Computed values

- AlCoF5 (Immm): MACE-MPA-0 (machine-learned potential) volume 12 Å³ per atom